Formula; Symmetry; Method; Density of electronic states g(E) within roughly 0.4 eV on either side of the Fermi level [states/eV per atom]
Sn2Pb13Si; P3m1; DFT-LDA; 0.338